Computed values

Calculations on an adlayer of cod on Ru(0001) (1.59 nm² cell, cod: 1,5-cyclooctadiene) with r²SCAN+rVV10//rev-vdW-DF2 (remark: not checked against measurements; a forced packing, past saturation) yield a ΔE_ads per adsorbate (mean, 3.8 nm^-2, negative = exothermic) of -1.52 eV and a ΔE_ads per adsorbate (mean, 4.4 nm^-2, negative = exothermic) of -0.67 eV.
Calculations on ethylbenzene-covered Mo(110) (1.12 nm² cell, PhEt: ethylbenzene) with optB88-vdW//rev-vdW-DF2 (remark: not checked against measurements; a forced packing, past saturation) yield a ΔE_ads per adsorbate (mean, 3.6 nm^-2, negative = exothermic) of -0.96 eV.